{"formula": "ordered Sn₀.₅Ge₀.₅SSe", "case": "freestanding sheet", "xc": "revPBE", "remark": "doubtful: it includes the strain energy of another functional's geometry", "ΔE_mix vs. isostructural 2D SnSSe and 2D GeSSe [meV atom⁻¹]": 18.82}